First-principles data

Calculations on chalcopyrite copper gallium telluride with r2SCAN+rVV10 yield a formation energy of -0.32 eV/atom. As measured, it has a formation enthalpy of -168.2 kJ/mol.
With HSEsol, we obtain for orthorhombic hafnium vanadium oxide HfV₂O₆ [Pbcn, no. 60] a formation energy of -3.00 eV/atom.
With r²SCAN, we obtain for LiCo(PO4)(OH) [P-1] a formation energy of -1.93 eV/atom.
With r²SCAN, we obtain for tetragonal strontium zirconium nitride SrZrN₂ [I4₁/amd, no. 141] a formation energy of -1.35 eV/atom.
Calculations on hexagonal indium niobium sulfide InNbS₂ [P6̄m2, no. 187] with r²SCAN yield a formation energy of -1.05 eV/atom.
With r²SCAN, we obtain for rhombohedral intermetallic GdThBi₂ [R3̄m, no. 166] a formation energy of -0.93 eV/atom.
With r²SCAN, we obtain for hexagonal potassium calcium carbonate fluoride [P6̄m2, no. 187] a formation energy of -2.62 eV/atom.
With HSE06, we obtain for monoclinic Ag₂Ga₂S₃Se [C2, no. 5] a formation energy of -0.62 eV/atom.
With r²SCAN, we obtain for orthorhombic AlAsCdSe [Pmn2₁, no. 31] a formation energy of -0.70 eV/atom.
Calculations on monoclinic magnesium zinc arsenide Mg₂ZnAs₂ [P2₁/m, no. 11] with r²SCAN yield a formation energy of -0.60 eV/atom.
Calculations on SrCaAl2Si2N6 [P1] with r²SCAN yield a formation energy of -1.49 eV/atom.
With r²SCAN, we obtain for orthorhombic intermetallic Mn₂RuAl₃ [Pmma, no. 51] a formation energy of -0.47 eV/atom.
With r2SCAN+rVV10, we obtain for monoclinic BaCaO₁₂P₄ [P2₁/c, no. 14] a formation energy of -2.77 eV/atom.
Calculations on tetragonal Al₂GeTe [I4̄2d, no. 122] with r²SCAN yield a formation energy of -0.27 eV/atom.
Calculations on orthorhombic tantalum tungsten silicide TaWSi [Pnma, no. 62] with r²SCAN yield a formation energy of -0.39 eV/atom.
Calculations on tetragonal terbium thorium silicide TbTh₂Si₂ [P4/mbm, no. 127] with r²SCAN yield a formation energy of -0.72 eV/atom.
Calculations on monoclinic ClK₃Te [P2₁/m, no. 11] with r2SCAN+rVV10 yield a formation energy of -1.58 eV/atom.
With r²SCAN, we obtain for monoclinic Br₄GeSr₄ [C2/m, no. 12] a formation energy of -1.85 eV/atom.
With r2SCAN+rVV10, we obtain for orthorhombic AsTeZr [Immm, no. 71] a formation energy of -1.04 eV/atom.
Calculations on Sb3AsTe3 [R3m] with r²SCAN yield a formation energy of -0.06 eV/atom.
Calculations on trigonal GeSb₄Se₇ [P3̄m1, no. 164] with vdW-DF-cx yield a formation energy of -0.26 eV/atom.
With r2SCAN+rVV10, we obtain for monoclinic Hg₂Se₃TeZn₂ [C2, no. 5] a formation energy of -0.47 eV/atom.
Calculations on ScCrTeO6 [P-31c] with HSE06 yield a formation energy of -2.16 eV/atom.
With r²SCAN, we obtain for Nb5Si3 [P63/mcm] a formation energy of -0.63 eV/atom. As measured, Nb5Si3 (I4/mcm) has a formation enthalpy of -108 kcal/mol (298 K).